{"formula": "H_i defect in amorphous In-Sn-Zn oxide, cation ratio In:Sn:Zn = 4:1:1", "case": "realization no. 2 of the 150-atom cell", "xc": "DD-PBE0 + transition-state theory with r2SCAN prefactors", "remark": "a learned potential made the glass; the activation energy is too high, to judge by measurements on In-Ga-Zn oxides", "activation energy of diffusion for the defect in the +1 charge state, 100–400 °C [eV]": 1.13, "log10 D0 (cm²/s), q = +1, 100–400 °C": -1.4}